First-principles data

Mo2WTaN4 (space group Amm2) / r2SCAN / electron-phonon resistivity at 300 K: 48.8 μΩ·cm
Ti2Ge (space group P-62m) / PBEsol / electron-phonon resistivity at 300 K: 33.6 μΩ·cm